Calculated properties

With CHGNet 0.3.0 (machine-learned potential), we obtain for Nb₂MoTa₉C₆ (space group No. 156) (well-separated dopants) an interaction energy of the pair (negative for attraction) of -0.028 eV. Calculations on Zr₁₅C₁₀N₂O₃ (space group No. 8) (two dopants in close proximity) with MS-PBEl (remark: doubtful: it includes the strain energy of another functional's geometry) yield an interaction energy of the pair (negative for attraction) of 0.073 eV. Calculations on Zn₃Sr₄SF₁₃ (space group No. 6) (two dopants in close proximity) with PBEsol (remark: doubtful: the reference from which the result counts may be unsound) yield an interaction energy of the pair (negative for attraction) of -1.250 eV. Calculations on In9Ga3SbSe11 (space group P-62m) (middle pair) with MACE-MPA-0+D3(BJ) (machine-learned potential) yield an interaction energy of the pair (negative for attraction) of 0.004 eV.